Calculated properties

Task: estimate the r2SCAN+U result for Ge2V2O7 in C2/c.
Answer: maximum phonon frequency 947 cm-1, maximum ωLO(Γ) 946 cm-1, average phonon frequency 410 cm-1, Debye temp. (from avg. phonon frequency) 787 K, max. phononic bandgap width 105 cm-1 and energy of zero-point lattice vibrations 76.3 meV/atom

Q: What does r²SCAN give for TaRu3 in I4/mmm?
A: The maximum phonon frequency is 234 cm-1, the average phonon frequency is 152 cm-1, the Debye temp. (from avg. phonon frequency) is 291 K, the max. phononic bandgap width is 0 cm-1, the energy of zero-point lattice vibrations is 28.2 meV/atom and the gravimetric heat capacity at constant volume (298 K) is 0.196 J/g·K.

Q: What does r²SCAN give for Sr6Os2ON6 in R-3?
A: The maximum phonon frequency is 842 cm-1.

Task: estimate the r²SCAN result for Ga2Ti7O6 (gallium titanium oxide) in C2/m (remark: may be too low, without LO-TO splitting).
Answer: maximum phonon frequency 690 cm-1

Task: estimate the r2SCAN+U result for cubic lead manganite (remark: has imaginary modes; may be too low, without LO-TO splitting).
Answer: maximum phonon frequency 641 cm-1

Task: estimate the r²SCAN result for Ag3Zn2F8 in C2/m (remark: has imaginary modes; may be too low, without LO-TO splitting).
Answer: maximum phonon frequency 441 cm-1

Q: What does r2SCAN+rVV10 give for C6H4HgN4S2 in C2/c?
A: The maximum phonon frequency is 3181 cm-1, the average phonon frequency is 854 cm-1, the Debye temp. (from avg. phonon frequency) is 1638 K, the max. phononic bandgap width is 1017 cm-1, the energy of zero-point lattice vibrations is 158.8 meV/atom and the gravimetric heat capacity at constant volume (298 K) is 0.553 J/g·K.

Q: What does r²SCAN give for ordered CoGa0.2Al0.8 in P4/mmm?
A: The maximum phonon frequency is 430 cm-1, the average phonon frequency is 265 cm-1, the Debye temp. (from avg. phonon frequency) is 509 K, the max. phononic bandgap width is 0 cm-1, the energy of zero-point lattice vibrations is 49.3 meV/atom and the gravimetric heat capacity at constant volume (298 K) is 0.458 J/g·K.

Q: What does r2SCAN+U give for MnTiTeO6 in P-31c?
A: The maximum phonon frequency is 721 cm-1, the maximum ωLO(Γ) is 721 cm-1, the average phonon frequency is 388 cm-1, the Debye temp. (from avg. phonon frequency) is 744 K, the max. phononic bandgap width is 26 cm-1 and the energy of zero-point lattice vibrations is 72.1 meV/atom.

Task: estimate the r2SCAN+rVV10 result for RbNdTe4 (rubidium neodymium telluride) in P4/nbm.
Answer: maximum phonon frequency 180 cm-1, average phonon frequency 92 cm-1, Debye temp. (from avg. phonon frequency) 177 K, max. phononic bandgap width 25 cm-1, energy of zero-point lattice vibrations 17.1 meV/atom and gravimetric heat capacity at constant volume (298 K) 0.198 J/g·K

Task: estimate the r²SCAN result for NaSr3RhO6 (sodium strontium rhodium oxide) in R-3c (remark: may be too low, without LO-TO splitting).
Answer: maximum phonon frequency 621 cm-1

Task: estimate the r²SCAN result for chlorothionite K2Cu(SO4)Cl2.
Answer: maximum phonon frequency 1236 cm-1, maximum ωLO(Γ) 1225 cm-1, average phonon frequency 335 cm-1, Debye temp. (from avg. phonon frequency) 643 K, max. phononic bandgap width 298 cm-1 and energy of zero-point lattice vibrations 62.3 meV/atom

Task: estimate the r²SCAN result for Ag2GaBS4 in I-4.
Answer: maximum phonon frequency 632 cm-1, maximum ωLO(Γ) 629 cm-1, average phonon frequency 250 cm-1, Debye temp. (from avg. phonon frequency) 480 K, max. phononic bandgap width 153 cm-1 and energy of zero-point lattice vibrations 46.5 meV/atom

Task: estimate the r²SCAN result for LaAuGe (lanthanum gold germanide) in P63mc.
Answer: maximum phonon frequency 212 cm-1, average phonon frequency 108 cm-1, Debye temp. (from avg. phonon frequency) 207 K, max. phononic bandgap width 35 cm-1, energy of zero-point lattice vibrations 20.1 meV/atom and gravimetric heat capacity at constant volume (298 K) 0.178 J/g·K

Q: What does r²SCAN give for Li2RhF6 in P42/mnm (remark: has imaginary modes; may be too low, without LO-TO splitting)?
A: The maximum phonon frequency is 650 cm-1.

Experimentally, AgGaSe2 (I-42d) has a Debye temperature of 156 K (chalcopyrite).
Q: What does r2SCAN+rVV10 give for chalcopyrite silver selenogallate in I-42d?
A: The maximum phonon frequency is 268 cm-1, the maximum ωLO(Γ) is 268 cm-1, the average phonon frequency is 140 cm-1, the Debye temp. (from avg. phonon frequency) is 269 K, the max. phononic bandgap width is 31 cm-1 and the energy of zero-point lattice vibrations is 26.1 meV/atom.

Task: estimate the r²SCAN result for Ti3Zn3N in Fd-3m.
Answer: maximum phonon frequency 546 cm-1, average phonon frequency 244 cm-1, Debye temp. (from avg. phonon frequency) 468 K, max. phononic bandgap width 166 cm-1, energy of zero-point lattice vibrations 45.4 meV/atom and gravimetric heat capacity at constant volume (298 K) 0.433 J/g·K

Task: estimate the r²SCAN result for elpasolite Rb2NaAlF6 in Fm-3m.
Answer: maximum phonon frequency 633 cm-1, maximum ωLO(Γ) 633 cm-1, average phonon frequency 260 cm-1, Debye temp. (from avg. phonon frequency) 498 K, max. phononic bandgap width 104 cm-1 and energy of zero-point lattice vibrations 48.3 meV/atom

Task: estimate the r2SCAN+U+rVV10 result for manganese hydrazinium sulfate in P-1.
Answer: maximum phonon frequency 3460 cm-1, maximum ωLO(Γ) 3460 cm-1, average phonon frequency 1050 cm-1, Debye temp. (from avg. phonon frequency) 2015 K, max. phononic bandgap width 1379 cm-1 and energy of zero-point lattice vibrations 195.3 meV/atom

Q: What does r²SCAN give for rock-salt cadmium(II) selenide (remark: has imaginary modes; may be too low, without LO-TO splitting)?
A: The maximum phonon frequency is 166 cm-1.

Task: estimate the r2SCAN+rVV10 result for C8H8Br2CoN4 in I4122.
Answer: maximum phonon frequency 3220 cm-1, average phonon frequency 1026 cm-1, Debye temp. (from avg. phonon frequency) 1968 K, max. phononic bandgap width 1566 cm-1, energy of zero-point lattice vibrations 190.8 meV/atom and gravimetric heat capacity at constant volume (298 K) 0.640 J/g·K

Task: estimate the r²SCAN result for trithallium phosphate in P63.
Answer: maximum phonon frequency 1027 cm-1, maximum ωLO(Γ) 1027 cm-1, average phonon frequency 321 cm-1, Debye temp. (from avg. phonon frequency) 616 K, max. phononic bandgap width 325 cm-1 and energy of zero-point lattice vibrations 59.7 meV/atom

Q: What does r²SCAN give for Na5Ho4Si4O16F in I-4?
A: The maximum phonon frequency is 1043 cm-1, the maximum ωLO(Γ) is 1040 cm-1, the average phonon frequency is 390 cm-1, the Debye temp. (from avg. phonon frequency) is 748 K, the max. phononic bandgap width is 285 cm-1 and the energy of zero-point lattice vibrations is 72.5 meV/atom.

Q: What does r²SCAN give for PtSc6O12 in R-3 (remark: may be too low, without LO-TO splitting)?
A: The maximum phonon frequency is 704 cm-1.

Q: What does r2SCAN+rVV10 give for sodium tetrabromogallate in Pnma?
A: The maximum phonon frequency is 304 cm-1, the maximum ωLO(Γ) is 304 cm-1, the average phonon frequency is 120 cm-1, the Debye temp. (from avg. phonon frequency) is 229 K, the max. phononic bandgap width is 47 cm-1 and the energy of zero-point lattice vibrations is 22.2 meV/atom.

Task: estimate the r²SCAN result for Ti4SiN3 in P63/mmc.
Answer: maximum phonon frequency 599 cm-1, average phonon frequency 366 cm-1, Debye temp. (from avg. phonon frequency) 703 K, max. phononic bandgap width 91 cm-1, energy of zero-point lattice vibrations 68.1 meV/atom and gravimetric heat capacity at constant volume (298 K) 0.581 J/g·K

Q: What does r²SCAN give for strontium hexahydroxozincate in P21/c?
A: The maximum phonon frequency is 3685 cm-1, the maximum ωLO(Γ) is 3685 cm-1, the average phonon frequency is 835 cm-1, the Debye temp. (from avg. phonon frequency) is 1602 K, the max. phononic bandgap width is 2565 cm-1 and the energy of zero-point lattice vibrations is 155.3 meV/atom.

Task: estimate the r²SCAN result for Y6UO12 (yttrium uranium oxide) in R-3.
Answer: maximum phonon frequency 730 cm-1, average phonon frequency 322 cm-1, Debye temp. (from avg. phonon frequency) 617 K, max. phononic bandgap width 55 cm-1, energy of zero-point lattice vibrations 59.8 meV/atom and gravimetric heat capacity at constant volume (298 K) 0.395 J/g·K

Task: estimate the r2SCAN+rVV10 result for rhodium bromide in C2/m.
Answer: maximum phonon frequency 260 cm-1, maximum ωLO(Γ) 259 cm-1, average phonon frequency 153 cm-1, Debye temp. (from avg. phonon frequency) 293 K, max. phononic bandgap width 33 cm-1 and energy of zero-point lattice vibrations 28.4 meV/atom

Task: estimate the r2SCAN+rVV10 result for BaCaMgAs2 (barium calcium magnesium arsenide) in Cmc21.
Answer: maximum phonon frequency 315 cm-1, maximum ωLO(Γ) 310 cm-1, average phonon frequency 153 cm-1, Debye temp. (from avg. phonon frequency) 294 K, max. phononic bandgap width 0 cm-1 and energy of zero-point lattice vibrations 28.5 meV/atom

Q: What does r²SCAN give for SrSnS3 (strontium tin sulfide) in Pnma?
A: The maximum phonon frequency is 343 cm-1, the maximum ωLO(Γ) is 343 cm-1, the average phonon frequency is 184 cm-1, the Debye temp. (from avg. phonon frequency) is 353 K, the max. phononic bandgap width is 7 cm-1 and the energy of zero-point lattice vibrations is 34.2 meV/atom.

Task: estimate the r²SCAN result for KNaGdNbO5 in P4/nmm.
Answer: maximum phonon frequency 843 cm-1, maximum ωLO(Γ) 839 cm-1, average phonon frequency 310 cm-1, Debye temp. (from avg. phonon frequency) 594 K, max. phononic bandgap width 37 cm-1 and energy of zero-point lattice vibrations 57.6 meV/atom